Computed values

[LDA on r2SCAN+rVV10 geometries] free-standing ZrO2 slab (parent phase: tetragonal P42/nmc, orientation: (001), cation layers: 2), 2 adsorbed H2O per face per 26 Å² surface unit cell, indices based on a 3.6 × 3.6 × 5.2 Å unit cell (remark: not checked against measurements; the film left that phase as it relaxed, and what it became depends on the search; sensitive to the arrangement of H): abs. face-to-face vacuum-level offset = 0.00 eV
[ωB97M(2)//PBE0-D3(BJ)] gas-phase reaction W2Br10 → 2 WBr5 (remark: not checked against measurements; spin-orbit coupling is treated only roughly; a ground state's spin is unsure): Δ_dissH(298 K) = 77.9 kJ mol⁻¹
[PBE0-D3(BJ)//ωB97X-D3(BJ)] the gas-phase ion-pair formation e⁻ + SnH3(NCO) → SnH3⁺ + NCO⁻ + e⁻ (remark: not checked against measurements): thermodynamic threshold energy at 0 K = 8.05 eV
[rev-vdW-DF2] the reaction Cu(C2H5)* + H* → Cu* + C2H6* on Cu(111) (remark: this method missed its lab check; the saddle is only one stage's, and another may be higher; DFT didn't follow the whole path): E_act vs. separately adsorbed reactants = 0.69 eV
[RPBE//rev-vdW-DF2] reaction Ta(N(CH3)2)5(NH)* → Ta(N(CH3)2)5* + NH* on N-terminated ε-TaN(10-11): forward activation barrier from the adsorbed reactant = 0.29 eV
[r2SCAN + T-matrix and Boltzmann transport] β-Ga2O3, substitutional Al on the Ga site, tet. Ga position, uncharged, defect conc. 1E20 cm-3 (remark: this method missed its lab check; the longest shear waves are probably too slow): average rate of phonon scattering by defects at 1 THz from bond-stiffness changes alone = 0.013 ns⁻¹
[B3LYP-D4/C-PCM with no outer waters] aqueous-phase [In(C6H15NO3)(H2O)3]3+, capped octahedral, singlet, ligand bound by 3 alcohol OH and 1 amine N, protonated at coordinated alcohol O ×3; ligand, in any protonation state: triethanolamine: bond length from In to the ligand's alcohol OH = 2.274 Å, In-N(amino) bond length = 2.354 angstrom, shortest bond distance between indium and an aqua ligand = 2.253 angstrom, longest In–OH2 bond length = 2.259 angstrom
[GGA-PBEsol] hydroxylated α-cristobalite SiO2(101) (single silanols, 4.9 OH/nm²), band of the twist of SiH2 bonded to two O (one mode per cell) at the reacting site after the step O-SiH2I* + H2O → O-SiH2(OH)* + HI (earlier: SiH2I2 binds at O-H and loses I as HI), cell area 1.6 nm² (remark: not checked against measurements; the product may have lower forms; rough, from few k-points): IR band intensity per simulation cell (sum over both field directions parallel to the surface) = 22 km/mol
[PBEsol + Boltzmann transport with a constant relaxation time] nickel palladium germanide NiPdGe (#129), geometry optimized at the r²SCAN level (remark: the same calculation in r2SCAN missed its lab check on Hall coefficients for a constant mean free path; the mean Hall coefficient's sign depends on the scattering that is assumed): initial slope dρ_H/dB of the ordinary Hall resistivity for B ∥ a at 295 K (negative if electron-like) = 0.041 ×10⁻¹⁰ m³/C, normal Hall coefficient at 295 K in a weak magnetic field parallel to c (negative for n-type conduction) = 0.950 ×10⁻¹⁰ m³/C, direction-averaged ordinary low-field Hall coefficient R_H at 295 K (negative for electrons) = 0.344 ×10⁻¹⁰ m³/C
[PBEsol ΔSCF on r2SCAN+rVV10 geometries] bare Ir(111) surface, C atom (bonded to H and 2 O) of intact adsorbed HCOOH, adsorption density 0.98 nm⁻² (remark: not checked against measurements): C 1s CLS after adding the surface's pre-adsorption work function (ref. C bonded to H and 2 O in HCOOH gas) = -2.56 eV
[r²SCAN] amorphous InGaZnO4 (cooled at 3 K/ps), In atom (bonded to 5 O; to 4 O without the defect; 3.44 Å from the defect) at an O vacancy (charge +2; the missing O was bonded to 2 Ga and 2 Zn; nearest metals Ga at 2.1 Å, Zn at 2.2 Å, Zn at 2.3 Å, Ga at 2.3 Å and In at 3.4 Å) (remark: such values missed their lab check, which had only other elements; a learned potential made the glass): ¹¹⁵In quadrupolar coupling constant C_Q = -266 MHz, η_Q = 0.77
[HSE] Al_Ga+F near the a-SiO2/a-InGaZnO4 interface (model 2), at a depth of 6.4 Å in amorphous InGaZnO4 from interface 1 (remark: one site in one model; its depth differs with its charge): net spin moment, q = +3 = 0.00 Bohr magnetons